Task: estimate the r2SCAN result for DyPaO4 [I41/a].
Answer: cell volume per atom 13 Å3/atom

Q: What does revTPSS give for Nb$_{4}$Zr$_{2}$Sc$_{4}$GeC$_{8}$ [P2/m]?
A: The cell volume per atom is 14 Å3/atom.

Q: What does r2SCAN give for GaTaPd$_{2}$ [Fm-3m]?
A: The cell volume per atom is 16 Å3/atom.

Q: What does r2SCAN give for Ca3La3Cu16Al7 [R3m]?
A: The cell volume per atom is 17 Å3/atom.

Q: What does r2SCAN+rVV10 give for SiTe2 [P21/c]?
A: The cell volume per atom is 36 Å3/atom.

Q: What does HSE06 give for Ti$_{3}$Al$_{3}$La$_{5}$O$_{18}$ [C2/m]?
A: The cell volume per atom is 12 Å3/atom.

Task: estimate the r2SCAN+rVV10 result for NiBa$_{3}$C$_{6}$ [P6$_{3}$/m].
Answer: cell volume per atom 23 Å3/atom

Task: estimate the r2SCAN result for Pd$_{4}$CsGe$_{2}$Si [P4/mmm].
Answer: cell volume per atom 21 Å3/atom

Task: estimate the r2SCAN result for Rh2HfSn [P63/mmc].
Answer: cell volume per atom 18 Å3/atom

Q: What does r2SCAN give for V5Si14 [C2]?
A: The cell volume per atom is 14 Å3/atom.

Q: What does r2SCAN give for Nb$_{2}$ZrC$_{2}$ [R-3m]?
A: The cell volume per atom is 14 Å3/atom.

Task: estimate the r2SCAN+rVV10 result for Sn$_{3}$InNaSe$_{2}$S$_{6}$ [P-3m1].
Answer: cell volume per atom 24 Å3/atom

Task: estimate the HSE06 result for W$_{9}$UO$_{30}$ [Pmma].
Answer: cell volume per atom 14 Å3/atom

Task: estimate the r2SCAN+rVV10 result for ordered GaSb$_{0.5}$As$_{0.5}$ [Pmc2$_{1}$].
Answer: cell volume per atom 25 Å3/atom

Q: What does r2SCAN+rVV10 give for ordered Ti$_{3}$Sn$_{2}$W$_{1.5}$Mo$_{0.5}$O$_{16}$ [P1]?
A: The cell volume per atom is 11 Å3/atom.

Q: What does r2SCAN give for Ni$_{3}$GeSi$_{5}$ [Cmce]?
A: The cell volume per atom is 13 Å3/atom.

Q: What does r2SCAN give for PdRb$_{2}$Si$_{5}$S$_{12}$ [P4/n]?
A: The cell volume per atom is 29 Å3/atom.

Q: What does r2SCAN+rVV10 give for Cu3In5As2Se6 [I-43m]?
A: The cell volume per atom is 25 Å3/atom.

Q: What does r2SCAN give for double perovskite AlSr$_{2}$SbO$_{6}$?
A: The cell volume per atom is 12 Å3/atom.

Q: What does r2SCAN give for Rh$_{16}$Co$_{5}$Ge$_{7}$ [P4/mmm]?
A: The cell volume per atom is 14 Å3/atom.

Q: What does r2SCAN give for MgLa$_{5}$ [P4/mmm]?
A: The cell volume per atom is 36 Å3/atom.

Task: estimate the r2SCAN result for CoNi2 [P63/mmc].
Answer: cell volume per atom 11 Å3/atom

Q: What does r2SCAN give for Ru$_{2}$Tm$_{3}$La$_{2}$ [P-1]?
A: The cell volume per atom is 27 Å3/atom.

Q: What does r2SCAN give for Al$_{3}$CuNi [I4mm]?
A: The cell volume per atom is 13 Å3/atom.